Crystal  Space group  Case  Theory  Remark  Result
2H-PbI2  No. 164  (0001) biaxial strain, ε = -3.6%  MS2  -  orientationally averaged effective hole mass (harmonic average) 0.604 m0
CrTi4NbN6  No. 164  uniaxial strain ∥ [0001]: +1%  LAK  -  magnetization M 0.20 μB per atom
SnGeO4  -  ultrathin sheet  PBE+D3(BJ)  without LO-TO splitting  highest Γ-point phonon frequency 582 cm-1
SnGeSeTe  No. 160  +1% biaxial strain in (11-20), no Poisson relaxation  PBE0@PBE  -  calculated lowest direct band-gap energy E_dir 1.165 eV